DFT results

At the PBEsol level, HgZnSeTe in P3m1 shows a lowest zone-center optical phonon frequency (negative if imaginary) of 28.20 cm^-1.

According to LDA, a (110)-oriented film of V2CB (≈8-Å-thick layer, film plane {100} in the underlying cubic frame, outermost V exchanged for Cr) has an electronic DOS in a window of about ±0.2 eV centered on the Fermi energy of 0.705 states/eV per atom and a maximum atom-resolved spin moment of 0.004 Bohr magnetons.

At the r2SCAN level, neutral antisite W on the Mo sublattice (site 2 of 2) in hexagonal ordered W0.25Mo0.75Te2 in #187 (vs. pure elements, 36 atoms/cell) (remark: doubtful: it includes the strain energy of another functional's geometry) shows a formation enthalpy of 0.65 eV.

According to PBEsol, the (110) surface of CoCu3 in P4/mmm (7.0 Å film) has an electronic DOS in a window of about ±0.2 eV centered on the Fermi energy of 0.713 states/eV per atom, a degree of spin polarisation around EF of -61.53 % and a maximum atom-resolved spin moment of 1.780 Bohr magnetons.